| compound | system | method | ECN of Be | mean bond length around Be [Å] | ECN of Hf | mean bond length around Hf [Å] | ECN of O | mean bond length around O [Å] |
|---|---|---|---|---|---|---|---|---|
| antipolar o-HfO2 (Pbca) with 3.12% Be cation substitution compensated by 1.56% vacancies on the O sublattice | clamped to the polar phase's (001) plane at -2% biaxial strain, in its own lowest orientation, one quasi-random Hf31BeO63 cell | r²SCAN+rVV10 | 3.0 | 1.582 | 6.7 | 2.130 | 3.3 | 2.105 |